First-principles data

compound, space group, method, result
hexagonal Zr3Nb3SiAs2, P-62m, SevenNet-0 (machine-learned potential), G_H 28.90 GPa; VRH Young's modulus 81.08 GPa; stiffness matrix element C11 186.9 GPa; stiffness matrix element C12 127.5 GPa; stiffness matrix element C13 120.3 GPa; stiffness matrix element C33 153.2 GPa
Rb2BiIO6, Fm-3m, MACE-MPA-0 (machine-learned potential), G_H 50.55 GPa; VRH Young's modulus 127.1 GPa; stiffness matrix element C11 164.9 GPa; stiffness matrix element C12 48.25 GPa; stiffness matrix element C44 45.94 GPa; isotropic Poisson ratio (VRH) 0.257
cubic CuAuSn, F-43m, PET-OMAD-S (machine-learned potential), G_H 12.43 GPa; VRH Young's modulus 35.81 GPa; stiffness matrix element C11 116.3 GPa; stiffness matrix element C12 91.36 GPa; stiffness matrix element C44 12.40 GPa; isotropic Poisson ratio (VRH) 0.440
cubic Sr6SnO8, Fm-3m, rigid-ion Morse (force field), G_H 41.50 GPa; VRH Young's modulus 104.3 GPa; stiffness matrix element C11 142.1 GPa; stiffness matrix element C12 36.25 GPa; stiffness matrix element C44 35.26 GPa; isotropic Poisson ratio (VRH) 0.257
LaCu2Al3, P6/mmm, MACE-MPA-0 (machine-learned potential), G_H 49.33 GPa; VRH Young's modulus 124.2 GPa; stiffness matrix element C11 136.4 GPa; stiffness matrix element C12 51.90 GPa; stiffness matrix element C13 59.84 GPa; stiffness matrix element C33 158.4 GPa
cubic K2YO6I, Fm-3m, DFT-PBEsol, G_H 79.34 GPa; VRH Young's modulus 196.7 GPa; stiffness matrix element C11 274.7 GPa; stiffness matrix element C12 51.21 GPa; stiffness matrix element C44 62.90 GPa
orthorhombic W3Rh5, Amm2, PET-MAD-S 1.6 (machine-learned potential), G_H 117.4 GPa; VRH Young's modulus 305.8 GPa; isotropic Poisson ratio (VRH) 0.302; longitudinal sound velocity v_l (polycrystalline) 5.186 km/s; shear sound speed (polycrystalline) 2.763 km/s; Debye temperature from elastic wave velocities 377.9 K
V2Nb2MoWP6, R3, MACE-MPA-0 (machine-learned potential), G_H 135.9 GPa; VRH Young's modulus 339.4 GPa; stiffness matrix element C11 364.4 GPa; stiffness matrix element C12 136.3 GPa; stiffness matrix element C13 152.2 GPa; stiffness matrix element C33 418.1 GPa
trigonal Na2TeF6, P-31m, DFT-PBEsol, G_H 19.19 GPa; VRH Young's modulus 49.53 GPa; stiffness matrix element C11 58.75 GPa; stiffness matrix element C12 25.12 GPa; stiffness matrix element C13 32.78 GPa
cubic Na3As, Pm-3m, WC, G_H 5.72 GPa; VRH Young's modulus 14.88 GPa; stiffness matrix element C11 36.08 GPa; stiffness matrix element C12 0.61 GPa; stiffness matrix element C44 2.02 GPa
tetragonal TaNb2Bi3, I41md, DFT-PBEsol, G_H 51.07 GPa; VRH Young's modulus 134.6 GPa; stiffness matrix element C11 175.5 GPa; stiffness matrix element C12 132.7 GPa; stiffness matrix element C13 92.10 GPa; stiffness matrix element C33 146.1 GPa
monoclinic AgCdScSe3, Cm, DFT-PBEsol, G_H 8.50 GPa; VRH Young's modulus 24.21 GPa; isotropic Poisson ratio (VRH) 0.425; longitudinal sound velocity v_l (polycrystalline) 3.560 km/s; shear sound speed (polycrystalline) 1.288 km/s
orthorhombic MgCdZnS3, Imm2, PET-MAD-S 1.6 (machine-learned potential), G_H 22.50 GPa; VRH Young's modulus 60.44 GPa; isotropic Poisson ratio (VRH) 0.343; longitudinal sound velocity v_l (polycrystalline) 5.055 km/s; shear sound speed (polycrystalline) 2.473 km/s; Debye temperature from elastic wave velocities 293.2 K
tetragonal Hg2OTe, I-42d, DFT-PBEsol, G_H 7.38 GPa; VRH Young's modulus 21.32 GPa; stiffness matrix element C11 68.65 GPa; stiffness matrix element C12 56.44 GPa; stiffness matrix element C13 61.07 GPa; stiffness matrix element C33 73.71 GPa
tetragonal GeP, -, PET-OMAD-S (machine-learned potential), G_H 51.85 GPa; VRH Young's modulus 127.8 GPa; stiffness matrix element C11 197.2 GPa; stiffness matrix element C12 69.63 GPa; stiffness matrix element C13 19.23 GPa; stiffness matrix element C33 134.8 GPa
wolframite-type MgMoO4, -, MACE-MPA-0 (machine-learned potential), G_H 49.54 GPa; VRH Young's modulus 131.1 GPa; isotropic Poisson ratio (VRH) 0.324; longitudinal sound velocity v_l (polycrystalline) 6.516 km/s; shear sound speed (polycrystalline) 3.328 km/s; Debye temperature from elastic wave velocities 493.2 K
YInO3, Pnma, MACE-MPA-0 (machine-learned potential), G_H 55.88 GPa; VRH Young's modulus 148.8 GPa; isotropic Poisson ratio (VRH) 0.332; longitudinal sound velocity v_l (polycrystalline) 5.963 km/s; shear sound speed (polycrystalline) 2.994 km/s; Debye temperature from elastic wave velocities 420.8 K
ZnGa2PbN4, Pmm2, PET-OMat-S (machine-learned potential), G_H 71.67 GPa; VRH Young's modulus 182.0 GPa; isotropic Poisson ratio (VRH) 0.270; longitudinal sound velocity v_l (polycrystalline) 5.602 km/s; shear sound speed (polycrystalline) 3.145 km/s; Debye temperature from elastic wave velocities 438.6 K
orthorhombic LaZn2AlGe, Imm2, PET-MAD-S 1.6 (machine-learned potential), G_H 40.83 GPa; VRH Young's modulus 104.0 GPa; isotropic Poisson ratio (VRH) 0.274; longitudinal sound velocity v_l (polycrystalline) 4.565 km/s; shear sound speed (polycrystalline) 2.547 km/s; Debye temperature from elastic wave velocities 313.8 K
tetragonal MgNb2Rh3, P4/mmm, PET-OMat-S (machine-learned potential), G_H 58.81 GPa; VRH Young's modulus 156.9 GPa; stiffness matrix element C11 229.5 GPa; stiffness matrix element C12 113.8 GPa; stiffness matrix element C13 129.7 GPa; stiffness matrix element C33 217.1 GPa
monoclinic InGaAl2N4, Cm, DFT-r2SCAN, "G_H 98.90 GPa; VRH Young's modulus 251.8 GPa; isotropic Poisson ratio (VRH) 0.273; hardness (Vickers, empirical estimate) 14.93 GPa; longitudinal sound velocity v_l (polycrystalline) 7.856 km/s"
hexagonal YCu2Al3, P6/mmm, PET-OMat-S (machine-learned potential), G_H 63.88 GPa; VRH Young's modulus 156.3 GPa; stiffness matrix element C11 161.9 GPa; stiffness matrix element C12 45.36 GPa; stiffness matrix element C13 61.92 GPa; stiffness matrix element C33 192.0 GPa
orthorhombic Be3CdSe2Te2, Fmm2, MACE-MPA-0 (machine-learned potential), G_H 31.21 GPa; VRH Young's modulus 80.47 GPa; maximum zone-centre vibrational frequency of the computational cell 486.9 cm-1; excess enthalpy over a mechanical mixture of P-4m2 Be2SeTe and P-4m2 Cd2SeTe 48.88 meV/atom; isotropic Poisson ratio (VRH) 0.289; longitudinal sound velocity v_l (polycrystalline) 4.591 km/s
Nb5Fe, P4/mmm, MEAM (force field), G_H 36.74 GPa; VRH Young's modulus 103.0 GPa; stiffness matrix element C11 235.7 GPa; stiffness matrix element C12 148.6 GPa; stiffness matrix element C13 142.7 GPa; stiffness matrix element C33 226.2 GPa